When rhombohedral SnSbAs2 (R3m) is calculated with optB86b-vdW (remark: doubtful: the average over energy may be far from the value at the Fermi level itself, and can even change the other way), the density of states within about 0.4 eV of the Fermi level is 0.420 states/eV per atom.

We ran rev-vdW-DF2 on the point defect Se_Mo in cubic perovskite MoBaO3 (Pm-3m) (12.5% Se doping) and found that its density of states within about 0.4 eV of the Fermi level is 0.386 states/eV per atom.

We ran PBEsol on rhombohedral Mg9Ca2Ba (R-3m) and found that its density of states within about 0.4 eV of the Fermi level is 0.646 states/eV per atom, its shear modulus (Hill average) is 18.31 GPa, its Young's modulus (Hill average) is 45.67 GPa, its elastic constant C11 is 51.67 GPa, its elastic constant C12 is 19.10 GPa and its elastic constant C13 is 17.37 GPa.

When the point defect Va_Zr^× in monoclinic WTa2Zr2C5 (C2/m) (supercell of 30 atoms) is calculated with rev-vdW-DF2, the density of states within about 0.4 eV of the Fermi level is 0.268 states/eV per atom.

We ran AM05 on the point defect Va_Mn^× in tetragonal NiMnCaP2 (I-4m2) (supercell of 25 atoms) and found that its density of states within about 0.4 eV of the Fermi level is 0.575 states/eV per atom.

We ran TM on D019 MoCo3 (P63/mmc) and found that its density of states within about 0.4 eV of the Fermi level is 0.821 states/eV per atom, its spin polarisation near the Fermi level is 2.48 % and its largest spin moment on one atom is 0.426 μB.

When vanadium on the Ni site in L10 FeNi (12.5% V doping) is calculated with PBEsol (remark: doubtful), the density of states within about 0.4 eV of the Fermi level is 0.944 states/eV per atom, the spin polarisation near the Fermi level is -22.79 %, the net spin moment of the cell is 21.48 μB and the largest spin moment on one atom is 2.376 μB.

When the point defect Va_W^× (next to 8 W) in cubic W7Ti (Im-3m) (supercell of 32 atoms) is calculated with r²SCAN, the density of states within about 0.4 eV of the Fermi level is 0.562 states/eV per atom.